First-principles data

[HSE06 hybrid DFT] Si vacancy near the interface of coherently strained Si0.5Ge0.5 on a Si(001) substrate, d = 4.8 Å into Si from interface 1, 4 bonded Si neighbours (remark: one site in one model; one charge is only metastable; a nearby site is lower; a lower state of another sort isn't counted; this method missed its lab check): Franck–Condon (vertical) charge transition level, +2 → +1, above the Si0.5Ge0.5 valence band edge = -0.30 eV, Franck-Condon shift in the final state of the +2 → +1 charge transition = 0.08 eV, offset ΔQ of the potential energy minima in the configuration coordinate diagram, +2/+1 = 2.3 amu^½ Å